GGA-PBE run on BaSrNBr (space group R3m, rhombohedral) (remark: doubtful: it includes the strain energy of another functional's geometry) finished: ΔE_f = -1.27 eV per atom